Q: What does r2SCAN+rVV10 give for the reaction O-H* + Ni(iPr-amd)2 → O-Ni(iPr-amd)* + HiPr-amd (first ligand exchange; iPr-amd = N,N'-diisopropylacetamidinato) on hydroxylated α-cristobalite SiO2(101) with 4.9 single silanols per nm² (lateral cell area of 1.63 nm²) (remark: not checked against measurements)?
A: The adsorption energy prior to reaction, negative for binding is -1.48 eV, the reaction energy ΔE, separated reactants → separated products is -0.42 eV and the ΔE_rxn from the separated reactants to the separated products, at the most favourable site found is -0.64 eV.

Task: estimate the HSE06-D3(BJ)//r2SCAN+rVV10 result for the etch step (*Ge)(*GeH)2Ge• + XeF2(g) → (*Ge)(*GeH)2GeF + XeF(g) (the dangling bond taking F from XeF2) on slab of Ge(110) whose top-layer atoms are each capped with one H (1.36 nm² slab model) (remark: not checked against measurements).
Answer: pre-reaction adsorption energy (negative = favorable) -0.31 eV

Q: What does r2SCAN+rVV10 give for the etch step (*N)SiF3 + Cl(g) → *N• + SiClF3(g) (Cl• breaking the last Si-N back bond, from the Si side; once the site has reacted with 2 HF) on β-Si3N4(0001) with 6.0 F and 6.0 NH per nm² (1.50 nm² cell) (remark: not checked against measurements; without the halogen atom's spin-orbit coupling)?
A: The pre-reaction adsorption energy, negative for a bound state is -0.61 eV, the overall reaction energy, separated reactants to separated products is 0.01 eV and the energy change from the separated reactants to the products as adsorbed, desorption not included is -0.39 eV.

Task: estimate the RPBE//r2SCAN+rVV10 result for the etch step (*Si)2(*SiH)SiBr + Br2(g) → (*Si)(*SiH)SiBr2 + *SiBr (Br2 breaking the Si-Si back bond) on Si(100)(2×1) with two H atoms per dimer (one on each Si) (1.18 nm² slab model) (remark: not checked against measurements).
Answer: pre-reaction adsorption energy (negative = favorable) 0.09 eV and reaction energy from separated reactants to product 0.27 eV